Computed values

rev-vdW-DF2 run on alpha-cristobalite SiO2 (101) surface carrying 4.9 × 10¹⁴ single silanols/cm², band of the O-H stretch of weakly hydrogen-bonded OH bonded to Si (one mode per cell) at the reacting site before the step O-HfCl3* + H2 → O-HfHCl2* + HCl (earlier: HfCl4 binds at O-H and loses Cl as HCl), 1.6 nm² surface cell (remark: not checked against measurements) finished: IR intensity per cell from the dynamic dipole normal to the surface = 73 km/mol